Cu2HgGeS2Te2 (space group Fmm2)
functional: PBEsol
incompressibility: 63 GPa

ScInLa2Se6 (space group Pm)
functional: PBEsol+D3(BJ)-ATM
remark: doubtful: it includes the strain energy of another functional's geometry
formation enthalpy: -1.4 eV/atom

Ba2ZnO3 (space group C2/c), Na atom occupying a Ba lattice site (site 2 of 2), site fraction 1/8
functional: r2SCAN-L
net μ_spin per cell: 1 Bohr magnetons
maximum site-projected spin moment: 0.128 Bohr magnetons

Ba3Pd4Zn4(100) slab (space group I-43m), 7.9 Å thin film
functional: PBEsol
surface formation energy: 0.9 J/m^2

Ag5Se2S(100) slab (space group Imm2), 8.8 Å thin film
functional: r²SCAN
electronic density of states near the Fermi level (within about 0.2 eV): 0.441 states/eV per atom

tetragonal BaWO4, Ag atom occupying a W lattice site, site fraction 1/8
functional: AM05
net μ_spin per cell: 3 Bohr magnetons
maximum site-projected spin moment: 0.513 Bohr magnetons

NaScIn2Cl6 (space group R3), neutral Sc-on-In antisite (site 1 of 2), simulation box of 30 atoms
functional: HSE06
theoretical maximum gap around the Fermi energy: 1.664 eV
theoretical energy gap between occupied and unoccupied states: 0.065 eV

MgAuCu2 (space group I4/mmm)
functional: HSE06
electronic density of states near the Fermi level (within about 0.4 eV): 0.244 states/eV per atom
Voigt–Reuss–Hill shear modulus: 40.19 GPa
polycrystalline Young's modulus (Hill): 106.8 GPa
elastic stiffness constant C11: 135.4 GPa
elastic stiffness constant C12: 82.18 GPa
elastic stiffness constant C13: 93.40 GPa

Sc4PtCu2Al(11-20) slab (space group R-3m), 9.2 Å thin film
functional: PBEsol
electronic density of states near the Fermi level (within about 0.2 eV): 0.769 states/eV per atom

ScTiCu4Al2 (space group Fddd), neutral Sc-on-Al antisite, 32-site supercell, all Δμ = 0 relative to the elemental phases
functional: PBEsol
formation energy: 1.5 eV

Mg4SnSiO8 (space group C2/m), neutral Si-on-Mg antisite (4-fold site), simulation box of 28 atoms
functional: HSE06
average outward displacement of the defect's nearest neighbors: -0.087 angstrom
largest displacement magnitude among host-lattice atoms: 0.417 angstrom

SrPtGe(001) slab (space group P213), 6.6 Å thin film
functional: PET-MAD-S 1.6 (machine-learned potential)
surface formation energy: 1.0 J/m^2

YSi3 (space group I4/mmm), Ni atom occupying a Si lattice site (site 2 of 2), site fraction 1/24
functional: PBEsol
electronic density of states near the Fermi level (within about 0.4 eV): 0.366 states/eV per atom

Rh3Ni (space group Pmmm), (110) surface, 4.3 Å film
functional: r²SCAN
remark: doubtful
surface formation energy: 2.0 J/m^2

NiAgCu4Al2 (space group R3m), (11-20) surface, 10.3 Å film
functional: HSE06
remark: doubtful
electronic density of states near the Fermi level (within about 0.2 eV): 0.280 states/eV per atom

TiIrP (space group P-62m)
functional: r²SCAN
mean atomic volume: 14 Å^3/atom

Zr7C2N5 (space group P-1), P substituting for N (site 1 of 3), 1 in 10
functional: LDA
remark: doubtful: it includes the strain energy of another functional's geometry
substitution energy E_sub: 3.5 eV

Hf2VS6 (space group R-3), free-standing 2D crystal, N = 2 layers
functional: r2SCAN+D3(BJ)
avg. NN distance rNN: 2.435 angstrom
height difference Δz between the highest and lowest atoms: 8.634 angstrom
average spacing between adjacent layers: 5.781 angstrom

FrLi2As, (010) film, about 14 Å thick (on the ordered crystal's own axes), with In for the outermost Li
functional: HSEsol
IP: 4.1 eV

SrAu2In (space group P63/mmc)
functional: r²SCAN
a: 4.768 angstrom
lattice constant c: 10.10 angstrom
calculated density: 9.959 g/cm3
avg. NN distance rNN: 2.948 angstrom
minimum atomic pair distance r_min: 2.847 angstrom

KLi3Ta4O12 (space group Im-3), N substituting for O, 1 in 24
functional: HSE06
remark: doubtful
theoretical maximum gap around the Fermi energy: 1.729 eV

SrHfV2O8 (space group P-3m1), neutral vacancy on the O sublattice (1-fold site), simulation box of 36 atoms
functional: r2SCAN+D3(BJ)-ATM
net μ_spin per cell: 2 Bohr magnetons
maximum site-projected spin moment: 1.284 Bohr magnetons

Ru3CuAl6 (space group Amm2)
functional: r²SCAN
electronic density of states near the Fermi level (within about 0.2 eV): 0.330 states/eV per atom

ScCrW4 (space group Cm)
functional: PET-OMat-S (machine-learned potential)
incompressibility: 214 GPa